Simulation summary

compound & symmetry & method & result \\
\hline
orthorhombic Tb2Pt3Al5 & Cmc21 & r²SCAN & Fermi-surface variation of the superconducting energy gap Δ calculated with r2SCAN 53 %; ξ_clean (r²SCAN) 416 nm; clean-limit London penetration depth (r2SCAN) 69 nm; electron–phonon coupling constant times mean square phonon energy 168 meV²; logarithmic moment ω_log of the Eliashberg spectral function at the r2SCAN level 11.7 meV \\
orthorhombic Cu4Se5S & Pmmn & r²SCAN & Fermi-surface variation of the superconducting energy gap Δ calculated with r2SCAN 34 %; intrinsic coherence length ξ_0 88 nm; clean-limit London penetration depth (r2SCAN) 84 nm; r2SCAN product λ⟨ω²⟩ of EPC constant and mean square phonon frequency 136 meV²; logarithmic moment ω_log of the Eliashberg spectral function at the r2SCAN level 10.0 meV \\
tetragonal ZrMoN & P4/nmm & r²SCAN & Fermi-surface variation of the superconducting energy gap Δ calculated with r2SCAN 75 %; ξ_clean (r²SCAN) 329 nm; clean-limit London penetration depth (r2SCAN) 48 nm; r2SCAN product λ⟨ω²⟩ of EPC constant and mean square phonon frequency 613 meV²; logarithmic moment ω_log of the Eliashberg spectral function at the r2SCAN level 28.2 meV; defect-free depairing current density j_dp 13.4 MA/cm² \\
α-zirconium & P63/mmc & r²SCAN & Fermi-surface variation of the superconducting energy gap Δ calculated with r2SCAN 35 %; ξ_clean (r²SCAN) 298 nm; clean-limit London penetration depth (r2SCAN) 60 nm; electron–phonon coupling constant times mean square phonon energy 113.7 meV²; logarithmic moment ω_log of the Eliashberg spectral function at the r2SCAN level 12.5 meV \\
Hf2TiN2 & C2/m & r²SCAN & Fermi-surface variation of the superconducting energy gap Δ calculated with r2SCAN 84 %; ξ_clean (r²SCAN) 491 nm; clean-limit London penetration depth (r2SCAN) 70 nm; r2SCAN product λ⟨ω²⟩ of EPC constant and mean square phonon frequency 632 meV²; logarithmic moment ω_log of the Eliashberg spectral function at the r2SCAN level 25.3 meV \\
tetragonal MgZr4N5 & I4/m & r²SCAN & Fermi-surface variation of the superconducting energy gap Δ calculated with r2SCAN 68 %; ξ_clean (r²SCAN) 300 nm; clean-limit London penetration depth (r2SCAN) 41 nm; r2SCAN product λ⟨ω²⟩ of EPC constant and mean square phonon frequency 907 meV²; logarithmic moment ω_log of the Eliashberg spectral function at the r2SCAN level 33.7 meV \\